## BaCuO$_{6}$I (space group P$\bar{3}$1c)
WC results
remark: doubtful: it includes the strain energy of another functional's geometry
energy per atom referenced to the P312 atomic arrangement: -0.698 meV/atom

## TlMgSbBr$_{6}$ (space group P$\bar{3}$1m)
HSE06 hybrid DFT results
energy per atom referenced to the P312 atomic arrangement: 36.40 meV/atom

## cesium tin bismuth bromide CsSnBiBr$_{6}$ (space group P$\bar{3}$1c)
HSE06 hybrid DFT results
energy per atom referenced to the P312 atomic arrangement: -0.178 meV/atom

## BaTiRuO6 (space group P-31c)
optPBE-vdW results
remark: doubtful: it includes the strain energy of another functional's geometry
energy per atom referenced to the P312 atomic arrangement: -0.140 meV/atom

## HfZrMoS6 (space group P-31c)
vdW-DF-cx results
remark: doubtful: it includes the strain energy of another functional's geometry
energy per atom referenced to the P312 atomic arrangement: 1.093 meV/atom

## RbCuInF6 (space group P-31c, No. 163)
r2SCAN meta-GGA results
remark: doubtful
energy per atom referenced to the P312 atomic arrangement: -0.347 meV/atom

## hafnium tin platinum sulfide HfSnPtS$_{6}$ (space group P$\bar{3}$1c)
revPBE0 results
remark: doubtful: it includes the strain energy of another functional's geometry
energy per atom referenced to the P312 atomic arrangement: -1.274 meV/atom

## CuPdAu$_{7}$ intermetallic (space group P$\bar{3}$1m)
DFT (PBEsol) results
remark: doubtful
energy per atom referenced to the P312 atomic arrangement: 7.094 meV/atom